DFT results

r2SCAN+rVV10 predicts that a free-standing (011) slab of polar orthorhombic (Pca21) ZrO2 with 8 cation layers (P ∥ c, 3 NH3(ads) per face, 38 Å² cell) (remark: not checked against measurements; it may have no barrier to the lower form; only metastable) has a cation interlayer relaxation Δd_7,8 vs. bulk (counted from the P+ surface) of -5.7 %.